Calculated properties

At the r2SCAN level, ZnIr₂Ti₃ in #164 shows a principal EFG component Vzz at the Ir site of 8.02 ×10²¹ V/m², a ηQ(Ir) of 0.00, an unsigned quadrupole coupling constant (QCC) of Ir of 158 MHz and a highest Ir NQR frequency of 79.2 MHz. At the r2SCAN+U level, CrSO₄F in #15 shows an rms vibrational amplitude of chromium along a single axis at T = 298 K of 0.066 Å, an rms vibrational amplitude of sulfur along a single axis at T = 298 K of 0.067 Å, an rms vibrational amplitude of oxygen along a single axis at T = 298 K of 0.099 Å and an rms vibrational amplitude of fluorine along a single axis at T = 298 K of 0.098 Å. According to r2SCAN + spin-orbit coupling, Ir₂Ni₁₅Y₂ in #166 has an orbital contribution to the Y magnetic moment with spins oriented along the c axis of -0.014 Bohr magnetons, an orbital contribution to the Ir magnetic moment with spins oriented along the c axis of 0.076 Bohr magnetons, an orbital moment of Y for a-axis magnetisation of -0.007 Bohr magnetons and an orbital moment of Ir for a-axis magnetisation of 0.127 Bohr magnetons. At the r2SCAN with HSE06 band edges level, substitutional C on the Bi site (C_{Bi}) in BiY₃O₃ in #12 (at the chemical potential limit most favorable to the defect) (remark: further charges may be stable) shows a defect formation energy E^f for a mid-gap Fermi level of 0.02 eV. At the r2SCAN + spin-orbit coupling level, CoMnTa₄ in #97 shows a MAE per unit volume of -20.3 MJ/m³ and a magneto-crystalline anisotropy energy E_MCA of -6.0 meV per magnetic atom. According to r2SCAN + spin-orbit coupling, Ni₂Co₂V in #12 has a μ_orb of V (spins ∥ [0.37 0 1]) of -0.019 Bohr magnetons, a μ_orb of Co (spins ∥ [0.37 0 1]) of 0.077 Bohr magnetons, a μ_orb of Ni (spins ∥ [0.37 0 1]) of 0.034 Bohr magnetons, a μ_orb of V (spins ∥ [301]) of -0.007 Bohr magnetons, a μ_orb of Co (spins ∥ [301]) of 0.068 Bohr magnetons and a μ_orb of Ni (spins ∥ [301]) of 0.028 Bohr magnetons. At the r2SCAN level, Lu(CH₃ON)₂(HCO₂)₃ in #5 shows a root-mean-square displacement of oxygen atoms along a at 298 K of 0.131 Å, a square root of the b-axis mean-square displacement of O at 298 K of 0.147 Å and an O c-axis RMS displacement at 298 K of 0.132 Å. According to r2SCAN + spin-orbit coupling, electrons in K2Ag4S3 in C2/m (remark: The undoped crystal's own electrons and holes change the coefficient by 10 μV/K or more up to 10¹⁸ per cm³ at 600 K and up to 10¹⁹ at 900 K, and the second set's often at heavier doping and lower temperature too. Those values hang on the gap, and on giving electrons and holes the same relaxation time. r2SCAN usually makes a gap too narrow. HSE06 gives these bands a gap of 0.88 eV) has a thermoelectric power (TEP) at 900 K with doping of 1e+18 per cubic centimetre of -16 uV/K. According to r2SCAN+rVV10, GaBa₂GeAs in #11 has a principal EFG component Vzz at the Ge site of 3.81 ×10²¹ V/m². At the r2SCAN level, La2MgAg4In3 in P-4m2 shows an elastic constant C12 of 42.4 GPa. According to GW (G₀W₀@r2SCAN), CeSr₂O₄ in #55 has a calculated Eg^dir of 4.54 eV, a calculated SOC-corrected band gap of 4.35 eV and a calculated SOC-corrected minimum direct gap of 4.37 eV. At the r2SCAN level, Au-197 Moessbauer spectrometry of AlInAu₂Sc₂Li₂ in #115 shows a quadrupole splitting ΔEQ of Au of -0.87 mm/s, a principal EFG component Vzz at the Au site of -7.20 ×10²¹ V/m² and a ηQ(Au) of 0.96. At the r2SCAN + spin-orbit coupling level, holes in Sr5Sn2P6 in Pbam (remark: The undoped crystal's own electrons and holes change the coefficient by 10 μV/K or more up to 10¹⁸ per cm³ at 600 K and up to 10¹⁹ at 900 K, and the second set's often at heavier doping and lower temperature too. Those values hang on the gap, and on giving electrons and holes the same relaxation time. r2SCAN usually makes a gap too narrow. HSE06 gives these bands a gap of 1.02 eV) shows a thermoelectric power (TEP) at 900 K with doping of 1e+18 per cubic centimetre of 0 uV/K. According to r2SCAN, Cr₂KO₄ in #10 has a Curie temperature TC of 223 K, a molecular-field ordering temperature of 408 K, a TCW of 406 K, a spin-wave bandwidth of 128 meV, a spin wave stiffness D of 55 meV Å² and an exchange stiffness constant Aex of 1.2 pJ/m. According to r2SCAN, Ir-193 Moessbauer spectrometry of IrRuMnV in #216 has a ηQ(Ir) of 0.00. At the r2SCAN level, AgScSe₂O₈ in #12 (300 K) shows a b-axis lattice thermal conductivity of a single 100 nm grain of 1.8 W m⁻¹ K⁻¹ and a κL ∥ c (within one 100 nm grain) of 0.84 W m⁻¹ K⁻¹. According to r2SCAN shifted to the HSE06 gap, Au₃La₄O₄Cl in #38 has a direct optical absorption coefficient α at λ = 589 nm of 5.4 per μm. At the HSE06 level, substitutional In on the Sn site (In_{Sn}) in SnSr₂ in #62 shows a charge-state transition level (0/−1) referenced to the VBM of 0.31 eV and a charge-state transition level (0/−1) under the CBM of 0.29 eV. According to r2SCAN, the GaN/a-Al₀.₈Zr₀.₂O₁.₃₇N₀.₁₅ interface (remark: a learned potential made the glass) has a dielectric layer mass density of 3.585 g/cm³ and a gate dielectric optical permittivity ε_opt of 3.282. At the r2SCAN+rVV10 level, the 197Au Mössbauer spectrum of NaAuI2 in R-3m shows a quadrupole splitting ΔEQ of Au of -3.96 mm/s, a principal EFG component Vzz at the Au site of -37.4 ×10²¹ V/m² and a ηQ(Au) of 0.00. According to r2SCAN+U, Li4EuN2 in I41/amd has a TCW of 58 K. At the r2SCAN with HSE06 band edges level, S vacancy in Y3ONS2 in C2/m (site 4i at 0.22 0 0.15, in the growth that favours it most) (remark: further charges may be stable) shows a defect formation energy E^f for a mid-gap Fermi level of 0.94 eV. In the lab, Cu2Mg (Fd-3m) shows a shear modulus of 36 GPa (Voigt average from measured stiffnesses), a C11 of 123 GPa and a C12 of 71.7 GPa. At the RPBE level, Cu₂Mg in #227 shows a G_iso of 35.5 GPa, a Young's modulus of a randomly oriented polycrystal of 93.3 GPa, an orientation-averaged Poisson's ratio of 0.314, an elastic constant C11 of 120 GPa, an elastic constant C12 of 65.3 GPa and an elastic constant C13 of 65.3 GPa. At the r2SCAN+U level, IrNiSbO₆ in #102 shows a ηQ(Ni) of 0.14, a principal EFG component Vzz at the Ir site of 25.1 ×10²¹ V/m² and a ηQ(Ir) of 0.13. According to r2SCAN with HSE06 band edges, antisite Nb on the La sublattice (Nb_{La}) in NbLaO₄ in #88 has a ZPL position for hole capture by a center of charge +1 of 3.25 eV, a Franck-Condon shift dFC for capture of a hole by a center of charge +1 of 0.80 eV, a mean phonon energy of the q → q + 1 hole-capture transition with q = +1 of 65 meV, a Huang–Rhys factor (lower bound) for hole capture in the +1 charge state of 12.4, a classical activation energy for non-radiative capture of a hole by the defect with charge +1 of 1.87 eV and a peak photon energy emitted if hole capture by the +1 charge state is radiative of 2.45 eV. According to r2SCAN+rVV10, MnTl₂SiS₄ in #2 has a V/N of 25.0 Å³ per atom. At the r2SCAN level, IrCuGa in P-6m2 shows a principal EFG component Vzz at the Ir site of -18.9 ×10²¹ V/m², a ηQ(Ir) of 0.00, an unsigned quadrupole coupling constant (QCC) of Ir of 372 MHz, a highest Ir NQR frequency of 186 MHz and a principal EFG component Vzz at the Cu site of 0.04 ×10²¹ V/m². At the HSE06 level, Fe3S8 in R-3 shows a size of the largest magnetic moment inside any iron atomic sphere of 1.10 Bohr magnetons. According to r2SCAN + spin-orbit coupling, PtNi₂ in #12 has a MAE per unit volume of 1.70 MJ/m³, a magneto-crystalline anisotropy energy E_MCA of 0.20 meV per magnetic atom, an anisotropy field Ba of 6.8 T, a magnetic hardness parameter κ of 2.33 and a theoretical limit of the magnetic energy product (BH)_max of 79 kJ/m³. At the r2SCAN + spin-orbit coupling level, NiPt9Cu2 in P4/mmm shows an orbital contribution to the Ni magnetic moment with spins oriented along the c axis of 0.034 Bohr magnetons and an orbital moment of Ni for a-axis magnetisation of 0.026 Bohr magnetons. According to r2SCAN + spin-orbit coupling, C₂₆H₃₂Cl₂MnN₄O₂ in #2 has a μ_orb of Mn (spins ∥ [1 0.09 0.26]) of 0.004 Bohr magnetons and a μ_orb of Mn (spins ∥ [0.02 1 0.26]) of 0.003 Bohr magnetons. At the r2SCAN shifted to the HSE06 gap level, α-AgSO4 in C2/c shows a refractive index n (λ = 589 nm) of 4.86.